Ni_Pt (next to 2 Cu and 10 Pt) in intermetallic Pt8Cu in I4/mmm (doped with 6.25% nickel) was studied in DFT-r2SCAN, where its DOS near EF (about ±0.4 eV) equals 1.081 states/eV per atom, its spin polarization around the Fermi energy equals -6.51 %, its total spin moment per cell equals 2.119 μB and its maximum site-projected spin moment equals 1.220 μB.
Within PBEsol+SOC, USeTe(110) surface in Pnma (thickness t = 3.7 Å) is found to have a magnetization M of 0.5 μ_B/atom.
intermetallic ZnInAl10 in C2/m was studied in DFT-PBEsol, where its calculated VBM–CBM gap equals 0.0 eV.
Within HSEsol+SOC, the (100) surface of CsRbOsO4 in I-4 (16.6 Å film) is found to have a CBM depth below vacuum of 2.9 eV.
The (101) surface of silver mercury iodide Ag2HgI4 in I-42m (thickness t = 5.7 Å) was studied in GAM (remark: doubtful: it includes the strain energy of another functional's geometry), where its surface energy σ equals 0.1 J/m2.
intermetallic Ti2V10Cr3Mo in Pmmm was studied in PET-OMat-S (machine-learned potential), where its E_form equals 0.0 eV per atom.
Within DFT-PBEsol, intermetallic CoNiCu2 in R3m is found to have a bulk modulus of 195 GPa.
Within DFT-HSE06, the (11-20) surface of CaMg5P4 in P-3m1 (8.4 Å film) is found to have an IP of 4.8 eV.
the palladium zinc selenide Pd8Zn2Se in P4/mmm was studied in DFT-HSE06, where its DOS near EF (about ±0.4 eV) equals 0.408 states/eV per atom.
Within DFT-r2SCAN, intermetallic MgPd9Cu2 in P4/mmm is found to have a DOS near EF (about ±0.4 eV) of 0.847 states/eV per atom.
Within DFT (LDA), the (001) surface of calcium nickel silicide CaNiSi2 in Cmcm (thickness t = 3.9 Å) is found to have a work function φ of 3.5 eV.
A neutral Pd interstitial in Rb2PdSe2 in Immm (35-atom cell) was studied in HISS, where its calculated max. energy gap near EF equals 1.792 eV and its calculated HOMO-LUMO energy gap ΔEHL equals 1.792 eV.
Within DFT-r2SCAN, V_W^{0} in hafnium tantalum tungsten carbide Hf2Ta2WC5 in R-3m (40-atom supercell, referenced to the pure elements) is found to have an E_f of 1.5 eV.
Cu2Sr3BaSi4O14 in Cm was studied in DFT-r2SCAN, where its mean atomic volume equals 14 A^3/atom.
intermetallic MnRh2Ga(110) surface in Fm-3m (thickness t = 4.2 Å) was studied in r2SCAN+rVV10, where its surface energy σ equals 2.2 J/m2.
The (010) surface of platinum boride Pt2B in Pnnm (thickness t = 8.4 Å) was studied in DFT-PBEsol (remark: doubtful), where its DOS near EF (about ±0.2 eV) equals 0.323 states/eV per atom.
intermetallic Ti2MoAl3(100) surface in Cmmm (thickness t = 6.1 Å) was studied in r2SCAN+SOC, where its work function φ equals 4.3 eV.
Pb3TeO4I2(010) surface in Amm2 (thickness t = 5.7 Å) was studied in DFT-r2SCAN, where its IP equals 6.5 eV.
Within PET-OMat-S+D3(BJ) (machine-learned potential), the (100) surface of barium strontium silicide BaSrSi in Pnma (thickness t = 16.8 Å) is found to have a surface energy σ of 0.6 J/m2.
Within DFT-r2SCAN, Cu2AuSbS4 in I-42m is found to have a calculated max. energy gap near EF of 0.836 eV and a calculated HOMO-LUMO energy gap ΔEHL of 0.000 eV.
intermetallic Fe5Co2Ni in I4/mmm was studied in PBEsol+DMFT, where its maximum long-time d-shell magnetic moment in the paramagnetic phase equals 2.223 μB and its largest unscreened (instantaneous) d-shell local moment equals 2.567 μB.
V_Si^{0} (next to 4 Si) in GeSi2 in P63/mmc (simulation box of 36 atoms) was studied in DFT-r2SCAN, where its average outward displacement of the defect's nearest neighbors equals -0.245 Å and its displacement d_max of the most displaced host atom equals 0.577 Å.
Within DFT (LDA), Pt_Zr in 1T-ZrTe2 in P-3m1 (substitution level 1/9) (remark: doubtful: it includes the strain energy of another functional's geometry) is found to have a substitutional energy of 3.0 eV.
Within DFT-PBEsol, intermetallic Mg3PdIn(001) surface in C2/m (thickness t = 8.7 Å) is found to have a surface energy σ of 0.8 J/m2.
Within DFT-r2SCAN, the (101) surface of AuAlS2 in P42/m (16.7 Å film) is found to have an IP of 6.5 eV.
The (11-20) surface of GaAl2B2As5 in R3m (7.5 Å film) was studied in PET-OMat-S+D3(BJ) (machine-learned potential), where its surface energy σ equals 0.8 J/m2.
V_Ga^{0} (4-fold site) in barium gold gallium germanide Ba2AuGa3Ge4 in P-4m2 (30-atom supercell, referenced to the pure elements) was studied in MACE-MPA-0 (machine-learned potential), where its E_f equals 0.4 eV.
Within DFT-PBEsol, Co2Pt5Ni3 in C2/m is found to have an E_form of -0.1 eV per atom.
Within PET-MAD-S 1.6 (machine-learned potential), the radium yttrium molybdenum oxide Ra2YMoO6 in Fm-3m is found to have a GH of 63.38 GPa, a polycrystalline Young's modulus (Hill) of 161.4 GPa, a C11 of 225.9 GPa, a C12 of 64.93 GPa, a C44 of 53.98 GPa and a Poisson's ratio (Hill) of 0.273.
Within mTASK, a neutral C interstitial in SnSi7C8 in C2 (48-atom cell) is found to have a calculated max. energy gap near EF of 0.759 eV and a calculated HOMO-LUMO energy gap ΔEHL of 0.644 eV.
V_Ni^{0} (site 3 of 3) in nickel boride Ni7B3 in P63mc (40-site supercell, μ_B at the B-rich limit) was studied in DFT-HSE06 (remark: doubtful: it includes the strain energy of another functional's geometry), where its E_f equals 1.1 eV.
The (001) surface of lithium beryllium nitride LiBeN in P21/c (thickness t = 9.4 Å) was studied in DFT-HSE06, where its IP equals 5.7 eV.